DFT results

* the reaction Ir(MeCp)(cod)* → Ir(cod)* + (MeCp)* on Ir(211) precovered with 5.5 H per nm², 1.82 nm² cell, cod: 1,5-cyclooctadiene: rev-vdW-DF2 length of the breaking Ir-C bond in the transition state 2.35 Å, transition-state imaginary-mode wavenumber with immobile slab atoms, sign dropped 33 cm⁻¹, net Bader charge of the adsorbate at the transition state 0.17 e, zero-point energy correction to the forward activation energy -0.01 eV